Simulation summary

r2SCAN+rVV10 predicts that the etch step F2(g) → F (on a further Si) + F (on its neighbour Si), with the surface's Si-Si parted (the first reaction of F2 near the Si-Si dimer bond of (*Si)2(*SiH)SiH; doped with As; As in place of a subsurface Si, two bonds from the site) on Si(100)-(2×1), with one H on each dimer atom (1.18 nm² cell) has a ZPVE correction to ΔE_rxn (product relative to separated reactants) of 0.05 eV.